Crystal, Space group, Case, Theory, Remark, Result
rutile stannic oxide, P4_2/mnm, "Hf(i) defect, at the energy minimum of the migration path", PBEsol, not checked against measurements, "relaxation volume at charge +4, Fermi level at the top of the valence band 16.5 Å³; relaxation volume in charge state +4 with the Fermi level at the conduction band minimum 50.9 Å³"
non-crystalline In-Ga oxide of metal composition In:Ga = 1:2, -, "Ga atom (bonded to 4 O at 1.81 to 1.91 Å), sample 5, generated by quenching, no defect introduced", LAK on r2SCAN geometries, such values missed their lab check; a learned potential made the glass, C_Q(⁷¹Ga) 23.7 MHz
tantalum arsenide, I4_1md, "freestanding 1.17-nm-thick (001)-oriented thin film, 8-atomic-layer asymmetric slab, ordered O adsorption on the Ta-terminated top side at 8.4 × 10¹⁴ atoms/cm², 300 K, conduction along the high-conductance in-plane <100> axis", RPBE on rescaled r2SCAN geometries, not checked against measurements, width-normalized ballistic conductance 4.61 G₀/nm; ballistic conductance per unit cross-sectional area 0.302 ×10¹⁵ S/m²; specific ballistic conductance (G/A) divided by its bulk value 7.46; CRTA conductivity divided by the bulk value at identical τ 7.30
gaseous In(OAc)3, -, name: tris(acetato)indium, G0W0@ωB97X-D3(BJ)//ωB97X-D3(BJ), not checked against measurements, "binding energy of occupied level 8 counted down from the HOMO, degenerate levels counted once 16.1 eV; binding energy of occupied level 9 counted down from the HOMO, degenerate levels counted once 16.3 eV; binding energy of occupied level 10 counted down from the HOMO, degenerate levels counted once 16.8 eV; binding energy of occupied level 11 counted down from the HOMO, degenerate levels counted once 18.5 eV; binding energy of occupied level 12 counted down from the HOMO, degenerate levels counted once 18.9 eV; binding energy of occupied level 13 counted down from the HOMO, degenerate levels counted once 24.3 eV"
the aqueous oxidation of the Si-H bond of SiH2(CH3)-H (a cluster model of hydrogen-rich SiC or SiCO) by peracetic acid, -, "3 further explicit waters, etchant at 1 mol/L, an alternative to the lowest path found, one-step oxidation", DLPNO-CCSD(T)/CBS//B3LYP-D4 plus ωB97M-V/SMD solvation, this method missed its lab check, Gibbs free energy barrier at 25 °C (largest rise from the reactants or any preceding minimum) 143.7 kJ/mol
α-gallium(III) nitride, -, "Cl(i) defect, q = +1, without phonon-carrier scattering, orientational average", r2SCAN + T-matrix and Boltzmann transport, this method missed its lab check on dopants that give free carriers; the defect's scattering is probably a little low, "lattice thermal conductivity at 300 K for a defect concentration of 1 × 10¹⁷ cm⁻³ 238 W m⁻¹ K⁻¹; phonon thermal conductivity at 300 K and a defect density of 1 × 10¹⁸ cm⁻³ 225 W m⁻¹ K⁻¹; kL (300 K, defect conc. 1e19 cm⁻³) 170 W m⁻¹ K⁻¹; 300 K lattice thermal conductivity at a defect density of 1E20 cm-3 69.3 W m⁻¹ K⁻¹; lattice thermal conductivity (LTC) with 1 × 10^21 defects/cm^3 at T = 300 K 19.3 W m⁻¹ K⁻¹"
a shorted capacitor of tetragonal (P4mm) BaTiO3 (001) between Pt(001) electrodes, -, "17 cation planes thick, ending in TiO2, fcc Pt strained to fit the film, abrupt single-domain model, with Al in place of all the outermost cations at its top interface, polarized toward the top interface, reached by spontaneous reversal from the opposite polarity", PBEsol on r2SCAN+rVV10 geometries, "not checked against measurements; carriers spilled into the film in r2SCAN+rVV10, so barriers and fields reflect a pinned band edge, not the interface; carriers spilled into the film in r2SCAN+rVV10, so barriers and fields reflect a pinned band edge, not the interface in the reference capacitor", shift of the top interface's electron barrier from the stoichiometric interface's (with the stoichiometric capacitor polarized the opposite way) -0.44 eV
transition state of the gas-phase protolysis Pt(CH3O)(CH3)2Cp + CH3OH → Pt(CH3O)2(CH3)Cp + CH4, -, on the singlet surface, ωB97X-D3(BJ), -, magnitude of the imaginary wavenumber 1023 cm-1; Pt–H bond length (additional bond between the reactants) 1.85 angstrom; MBO of the extra Pt–H bond between the two reactants 0.14; Hirshfeld partial charge summed over the first reactant's atoms 0.17 e
Ga vacancy near the interface between SiO2 and GaN(1-100), -, "3.4 Å into the GaN from interface 2, at a site bonded to 4 N, Fermi level at the VBM of GaN, against α-Ga", HISS, one site in one model; a hybrid's energy for a metal is a doubtful reference; not checked against measurements, "ΔEf, charge state 0 8.17 eV; ΔEf, charge state -1 10.00 eV; ΔEf, charge state -2 12.31 eV; ΔEf, charge state -3 15.39 eV"
ordered Mg0.75Cd0.25Te, P-43m, "Hf(Mg) defect, ordered phase of the alloy", G₀W₀@r2SCAN + r2SCAN+rVV10 relaxation energies, "spin-orbit coupling matters here, and is left out; less sure for a partly filled d or f shell; the host's gap may be too narrow; not converged with the cell's size; not checked against measurements", E(2+/+) - E_VBM 1.90 eV; E(+/0) - E_VBM 2.49 eV; E(0/-) - E_VBM 3.02 eV
Mo(NH3)(PF3)5* dissociation to Mo(NH2)(PF3)5* and H* on the Mo/N termination of β-Mo2N(001), -, -, harmonic transition-state theory on RPBE//rev-vdW-DF2, -, "200 °C forward rate constant, log10(k/s⁻¹) 3.8; 300 °C forward rate constant, log10(k/s⁻¹) 5.3; 400 °C forward rate constant, log10(k/s⁻¹) 6.3; log10 of the reverse rate constant in s⁻¹ at 300 °C, per site at unit coverages 1.3"
gas-phase ion-pair formation e⁻ + CoCp(PMe3) → CoCp⁻ + PMe3⁺ + e⁻, -, -, B2GP-PLYP-D3(BJ)//ωB97X-D3(BJ), not checked against measurements; a structure keeps a stray imaginary mode, thermodynamic threshold (T = 0 K) 9.05 eV
non-crystalline Ga-Zn oxide of metal composition Ga:Zn = 5:1, -, "Ga atom (bonded to 5 O; 3.70 Å from the defect) at an O vacancy holding one H (charge -1; as H on metal; the missing O was bonded to 2 Ga and 1 Zn; nearest metals Ga at 1.6 Å, Ga at 1.6 Å, Zn at 2.3 Å, Ga at 2.9 Å and Ga at 3.1 Å)", HSE06 on r2SCAN geometries, "such values missed their lab check; a learned potential made the glass; metals trap two of the electrons; the sign means little, as η is near 1", C_Q(⁷¹Ga) -9.2 MHz
adsorbed atomic H on Si-terminated tetragonal-phase WSi2(112) precovered with 7.2 × 10¹⁴ Si atoms/cm², -, surface cell area 1.24 nm², r2SCAN+rVV10//rev-vdW-DF2, the same calculation in rev-vdW-DF2 missed its lab check on clean surfaces; the surface itself rearranges; an adsorbed state may be short-lived, reaction energy of formation from gaseous H2 -0.58 eV; change in E_ads with respect to the pristine surface (positive = less strongly bound) 0.11 eV
TiO2 with an amorphous structure, -, "reaction Ti-O + H2S → Ti-SH + H-O of one molecule with one Ti-O bond, single typical site: bond length 2.17 Å, Ti under attack with 6 O neighbors, departing O with 3 Ti neighbors and angles to the bond of 102° and 112°", PBE0-D3(BJ) on r2SCAN+rVV10 geometries, a learned potential made the glass, "theoretical Eg(Γ) before the molecule arrives 4.96 eV; theoretical Eg (supercell, Γ, pre-reaction complex) 4.53 eV"
monoclinic hafnium dioxide, P2_1/c, "Lu(Hf)-Ta(Hf) complex, charge +1, spin 1/2, about C1 symmetry, nucleus: Lu with 7 O at 2.15 to 2.33 Å, part of the defect, 2.33 Å from the atom with the most spin", HSE06, the isotropic part lacks core polarization, ¹⁷⁵Lu hyperfine eigenvalue with the smallest magnitude -21.3 MHz; principal ¹⁷⁵Lu hyperfine value (middle in size) -22.4 MHz; principal ¹⁷⁵Lu hyperfine value (largest in size) -24.3 MHz
clean Mo(100) surface after uptake of 1.3 Br atoms/nm², -, 0.79 nm² surface cell, r2SCAN+rVV10, "a rebuilt layer, which a real surface needn't reach; from a provisional projection; r2SCAN+rVV10's magnetism here may be an artefact", "arithmetic mean of the Br-Mo ICOHP over added Br atoms bonded to 4 Mo -1.27 eV; mean ICOBI per Br–Mo bond, added Br with 4 Mo neighbors 0.21"
perovskite BaTiO3 with 1 Nb for Ti and 1 N for O in 8 formula units, -, "lowest arrangement found, stress-free, space group Cm, pseudocubic axes a ≤ b ≤ c, single domain at 0 K and fixed strain", PBEsol, "the same calculation in r2SCAN+rVV10 missed its lab check; the cell is polar, so this may be a frozen ferroelectric's response", directionally averaged static relative permittivity εr 55.8; static dielectric constant along a 67.5; static relative permittivity along the b axis 67.5; static εr along c 32.3
reaction SiH3CH3* → CH3* + SiH3* on Si-terminated PtSi(011) (axes b < a < c) precovered with 17.7 Pt per nm², -, surface cell area 1.58 nm², optB88-vdW//rev-vdW-DF2, not checked against measurements; an adsorbed state may be short-lived; it may split as it lands; a bond is so stretched that an adsorbate may be little more than its pieces, reaction energy for separately adsorbed reactants and products -1.20 eV
CH2OH on Rh(111) with 1.3 hfac nm⁻² preadsorbed, -, "1.57 nm² cell, hfac: hexafluoroacetylacetonate", optB88-vdW//rev-vdW-DF2, the same calculation in rev-vdW-DF2 missed its lab check on clean surfaces, E_f [CH4(g)/H2O(g)/H2(g) reference] 0.49 eV
non-crystalline In-Ga oxide of metal composition In:Ga = 2:1, -, "O atom (bonded to 3 In at 2.07 to 2.24 Å), sample 5, generated by quenching, no defect introduced", LAK on r2SCAN geometries, "such values missed their lab check; a learned potential made the glass; the sign means little, as η is near 1", nuclear quadrupole coupling constant C_Q of ¹⁷O -4.77 MHz
the aqueous cleavage of the Si-O bond of Si(NH2)2(OH)-OSiH3 (a cluster model of silicon oxynitride) by HF with HCl, -, "3 further explicit waters, etchant at 1 mol/L, its parts already together, associative path", r2SCAN-D4/SMD//B3LYP-D4, "this method missed its lab check; the change with temperature is unreliable; probably overstates the barrier, as another protonated group would leave first; another path, with a much lower barrier, may be taken instead", "log₁₀(k_TST/s⁻¹) per bond (80 °C, [preassociated etchant] = 1 M) 8.1"
near-interface O vacancy in polar-face SiO2/4H-SiC interface model 3, -, "5.3 Å into the amorphous SiO2 from interface 1, the Si face, (0001), of 4H-SiC against SiO2, at a site bonded to 2 Si, Fermi level at the VBM of 4H-SiC, against O2 molecules", r²SCAN, one site in one model; not checked against measurements, "ΔEf, charge state +1 6.49 eV; ΔEf, charge state 0 6.02 eV"
nickel monoaluminide, Pm-3m, "vacancy-mediated migration of K, replacing aluminum, with an aluminum-site vacancy as its partner", optB86b-vdW on r2SCAN geometries, not checked against measurements; in the lowest pair an atom of Ni has filled the Al vacancy and left its own site empty, solute–vacancy binding energy (positive = attractive) 0.93 eV